DFT results

HISS predicts that a (100)-oriented surface of ScPd7Ga2 (I4/mmm) (8.0 Å film) has a work function of 4.4 eV.

LDA predicts that a free-standing 2D crystal of MoSn4S10 (C2/m) (2 layers) (remark: doubtful: the cells may differ in a second way, such as a distortion that only some of them made, so their differences needn't come from the stated change) has a work function of 6.2 eV.

SOGGA gives a (101) thin film of Ti2WSi2 (about 11 Å thick (on the ordered crystal's own axes)) a work function of 4.0 eV.

HSE06 gives a (110)-oriented surface of CaZn (Pm-3m) (10.2 Å film) a work function of 3.1 eV.

HSE06 predicts that the (100) surface of Ti2W2CN (I-4m2) (6.3 Å film) has a work function of 4.0 eV.

HSE06 predicts that a (110)-oriented surface of PtPd3Au2 (P4/mmm) (11.9 Å film) has a work function of 5.3 eV.

r2SCAN+SOC predicts that a (10-11)-oriented surface of Mg2Rh3Ge2 (R-3m) (7.2 Å film) has a work function of 4.3 eV.

LDA predicts that a (11-20)-oriented surface of Sc3Sb2S (P-3m1) (3.9 Å film) has a work function of 3.9 eV.

r²SCAN gives a (101) thin film of MgZr2Au3 (about 12 Å thick ({301} on the underlying tetragonal axes), with Hg for the outermost Au) a work function of 3.8 eV.

GGA-PBEsol gives a (100) film of SrFeCoSi2 (about 12 Å thick, with Ba for the outermost Sr) a work function of 3.5 eV.

HISS gives the (110) surface of Sc5Bi4Se (I4/mmm) (11.7 Å film) a work function of 3.8 eV.

SCAN+rVV10 predicts that a (100)-oriented surface of Pd8As2P (C2/m) (20.2 Å film) has a work function of 4.9 eV.

r²SCAN predicts that a (100)-oriented surface of Hf4MoGe3 (I4/mcm) (10.4 Å film) has a work function of 4.0 eV.

r²SCAN predicts that a (010)-oriented surface of VCoNi2Si5 (Imm2) (7.6 Å film) has a work function of 4.8 eV.

GGA-PBEsol predicts that a (001)-oriented surface of RbIF (I4/mmm) (10.3 Å film) has a work function of 6.6 eV.

r2SCAN+D3(BJ) predicts that a (10-11)-oriented surface of Cu (R-3m) (10.8 Å film) has a work function of 4.8 eV. Experiment gives Cu (fcc, Fm-3m) a work function of 4.4 eV (polycrystal).

r²SCAN predicts that a (001)-oriented surface of ordered Hf0.8Zr0.2C (I4/m) (9.2 Å film) (remark: doubtful) has a work function of 3.9 eV.

GAM predicts that a (100)-oriented surface of La3IrPt2 (C2/m) (20.6 Å film) has a work function of 3.1 eV.

HSE06 gives the (001) surface of Nb10Mo (C2/m) (18.5 Å film) a work function of 3.8 eV.

GGA-PBEsol gives a (100)-oriented surface of La5SiTe4 (I4/m) (10.0 Å film) a work function of 2.9 eV.

mBEEF gives a (0001)-oriented surface of Mg2PdAl (P6_3/mmc) (12.9 Å film) a work function of 3.2 eV.

GGA-PBEsol gives a (110)-oriented surface of Ti2WAl (P4/mmm) (9.1 Å film) a work function of 4.6 eV.

LDA predicts that the (10-10) surface of CaBi (P63/mmc) (16.8 Å film) (remark: doubtful) has a work function of 3.1 eV.

BEEF-vdW gives the (001) surface of Zr2BN (Cmcm) (4.8 Å film) a work function of 3.6 eV.

GAM gives a (100)-oriented surface of BaMg5Pt2 (Immm) (10.8 Å film) a work function of 3.2 eV.

r²SCAN gives a (10-10)-oriented surface of La2Pd6Al (P-3m1) (5.0 Å film) a work function of 3.6 eV.

r²SCAN gives a (101)-oriented surface of Ta4IrCo (P4/mcc) (5.9 Å film) a work function of 4.3 eV.

GGA-PBEsol predicts that a (110)-oriented surface of MgYNiCu (F-43m) (11.4 Å film) has a work function of 3.3 eV.

HSE06 gives a (110)-oriented surface of Nb3In (P4/mmm) (12.0 Å film) a work function of 4.7 eV.

LDA predicts that a sheet of TaPdNiTe3 (P21/m) (2 layers) has a work function of 4.7 eV.

MS-PBEl predicts that the (100) surface of LaScIn (P4/nmm) (9.4 Å film) has a work function of 2.8 eV.

rev-vdW-DF2 gives a sheet of TiSnTaS6 (Cm) (1 layer) (remark: doubtful) a work function of 5.8 eV.